## monoclinic SbSe2 in No. 12, (001) facet
r2SCAN+rVV10 results
surface energy: 0.2 J/m²

## cubic aluminum chloride in No. 214, (310) facet
DFT-r2SCAN results
remark: perhaps lowered by a distortion
surface energy: 0.1 J/m²

## monoclinic lithium metavanadate in No. 14, (012) facet
DFT-r2SCAN results
remark: perhaps lowered by a distortion
surface energy: 0.5 J/m²

## Co2Si-type dinickel germanide, (210) facet, without spin polarization
DFT-r2SCAN results
surface energy: 1.5 J/m²

## monoclinic La2FeRhO6 in No. 14, (100) facet
DFT-r2SCAN results
surface energy: 1.4 J/m²

## rhombohedral TiNb3Te3I5 in No. 160, (11-23) facet
r2SCAN+rVV10 results
remark: may be polar
surface energy: 0.5 J/m²

## CsCu4S3 in P4/mmm, (103) surface
r2SCAN+rVV10 results
remark: perhaps lowered by a distortion
surface energy: 0.5 J/m²

## Zr3N2 in R-3c, (11-23) surface
DFT-r2SCAN results
surface energy: 1.9 J/m²

## low-temperature monoclinic BaBiO3 in P21/c, (010) surface
DFT-r2SCAN results
surface energy: 0.7 J/m²

## orthorhombic IrTe3 in No. 29, (210) facet
r2SCAN+rVV10 results
remark: perhaps lowered by a distortion
surface energy: 0.7 J/m²

## Ag2Cd2GaAsSe6 in Cm, (110) surface
DFT-r2SCAN results
surface energy: 0.3 J/m²

## monoclinic TlTaO3F2 in No. 9, (510) facet
DFT-r2SCAN results
remark: perhaps lowered by a distortion
surface energy: 0.8 J/m²

## hexagonal WRe2C2 in No. 194, (10-13) facet
DFT-r2SCAN results
surface energy: 3.8 J/m²

## cubic barium aluminum tantalate in No. 225, (211) facet
DFT-r2SCAN results
surface energy: 1.3 J/m²

## tetragonal Ti3TaO8 in No. 115, (100) facet
DFT-r2SCAN results
surface energy: 0.9 J/m²

## AgCuSiTe3 in Cc, (010) surface
DFT-r2SCAN results
surface energy: 0.3 J/m²

## Zn(OH)2·H2O in R3, (2-1-13) surface
DFT-r2SCAN results
remark: perhaps lowered by a distortion
surface energy: 0.3 J/m²

## GePO3N in P1, (110) surface
DFT-r2SCAN results
surface energy: 1.2 J/m²

## tetragonal In3Ga3As2P4 in No. 122, (110) facet
DFT-r2SCAN results
surface energy: 0.7 J/m²

## BeSiAs2 in P-4m2, (101) surface
DFT-r2SCAN results
remark: may be polar
surface energy: 1.2 J/m²

## Mn3Co2Ni in P-3m1, (0001) surface
DFT-r2SCAN results
surface energy: 2.6 J/m²

## orthorhombic vanadium dioxyfluoride in No. 62, (101) facet
r2SCAN+rVV10 results
surface energy: 0.3 J/m²

## tetragonal Mg2Ti3Rh2AuIn3 in No. 119, (001) facet
DFT-r2SCAN results
surface energy: 1.3 J/m²

## trigonal Ni2Be2P in No. 156, (11-20) facet, without spin polarization
DFT-r2SCAN results
surface energy: 1.8 J/m²